compound, symmetry, case, functional, remark, result
elementary step CH3N(CH)CH2* + * → CH3NCH2* + CH* on Al-terminated NiAl(100), -, -, optB88-vdW//rev-vdW-DF2, the same calculation in rev-vdW-DF2 missed its lab check, activation barrier from the adsorbed reactant 1.06 eV
SiC, No. 186, "silicon recoil atom, 4H polytype, on one of the polytype's inequivalent sites, bonded to 4 C, 192-atom cell at 0 K, kicked about 3° off [11-20], 37° from pointing at a bonded neighbour, on a line that passes 0.2 Å from the Si atom 3.1 Å ahead, one trajectory after a recoil of 56.3 eV", r2SCAN molecular dynamics, -, kinetic energy of the struck atom (at 3.44 fs) 50.10 eV; kinetic energy of the struck atom (at 5.2 fs) 43.66 eV; kinetic energy of the struck atom (at 7.71 fs) 35.84 eV; kinetic energy of the struck atom (at 11.21 fs) 18.71 eV; kinetic energy of the struck atom (at 16.75 fs) 9.14 eV; kinetic energy of the struck atom (at 24.91 fs) 5.19 eV
atomic F on the stepped (211) facet of Ir, -, "1.4 F atoms/nm², most stable site", rev-vdW-DF2, this method missed its lab check on pure metals, "adsorption energy (F taken from gaseous HF minus ½ H2, negative if exothermic) -0.44 eV"
Ta-doped Rh(111)/bilayer graphene coincidence interface, -, "one solute atom per 0.81 nm², matched at 13:16 surface cells, rotated by 13.9°, graphene strained by -1.6% and -1.6%", rev-vdW-DF2, "not checked against measurements; an idealized interface, with no sites tried inside the graphene", segregation energy from a substitutional site in bulk Rh (negative if bound) (most stable site) -0.43 eV